{"compound": "CsRbGeO2Se", "space_group": "C2/m", "method": "r²SCAN+rVV10", "E_f [eV per atom]": -1.64}
{"compound": "ZrTi3Co2", "space_group": "Cmcm", "method": "r2SCAN", "E_f [eV per atom]": -0.17}
{"compound": "Pb5O4(SO4)", "space_group": "P2_1/c", "method": "r2SCAN", "E_f [eV per atom]": -1.41, "measured": "formation enthalpy -1814 kJ/mol"}
{"compound": "C23H16", "space_group": "P-1", "method": "r²SCAN+rVV10", "E_f [eV per atom]": 0.02}
{"compound": "MgV2Br6", "space_group": "C2/m", "method": "r²SCAN+U+rVV10", "E_f [eV per atom]": -1.38}
{"compound": "CaIn", "space_group": "Pm-3m", "method": "r2SCAN", "E_f [eV per atom]": -0.58}
{"compound": "BaAg6In6", "space_group": "Immm", "method": "r2SCAN", "E_f [eV per atom]": -0.21}
{"compound": "Y6Te3Se2", "space_group": "R-3m", "method": "r²SCAN+rVV10", "E_f [eV per atom]": -1.56}